Task: estimate the rev-vdW-DF2 result for C2H4 adsorbed on Rh(111) with a precoverage of 6.0 CH3C nm⁻² (lateral cell area: 1.01 nm²).
Answer: shortest interfacial C–Rh bond, adsorbate C to surface Rh 2.19 Å, d(C–H) in the adsorbate 1.09 Å and C–C bond distance in the adsorbate 1.41 Å